compound & space group & system & functional & remark & static relative permittivity & expt. \\
\hline
Cd$_3$Mg$_2$S$_4$Se & R3m & - & PBEsol & doubtful & 9 & - \\
At$_3$Ca$_5$P$_3$Sr & Cm & - & PBEsol & - & 13 & - \\
cubic perovskite CsMgCl3 & Pm-3m & at 4 GPa & r2SCAN & - & 7 & - \\
Lu$_2$O$_4$S$_3$Sc$_2$ & Amm2 & - & PBEsol & - & 21 & - \\
BrCs$_6$H$_4$I & C2/m & - & PBEsol & - & 8 & - \\
I$_2$NaTl & R3m & - & PBEsol & - & 13 & - \\
RbScCdF6 & P312 & - & PBEsol & - & 6 & - \\
Ca$_2$CdI$_6$ & P-31m & - & LDA & - & 8 & - \\
InAl3Sb4 & Pmm2 & +1.6% uniaxial strain along [100] & PBEsol & doubtful & 15 & - \\
ullmannite-type IrSbSe & P2$_1$3 & - & r2SCAN & - & 20 & - \\
LuO$_6$PSr$_2$ & Fm-3m & starting from the Fm-3m structure & PBEsol & - & 21 & - \\
γ-N$_4$Si$_3$ & - & shear strain of +5.4% between the [001] and [110] directions & r2SCAN & - & 12 & unstrained N4Si3 (phase not stated): static permittivity = 7 (298 K) \\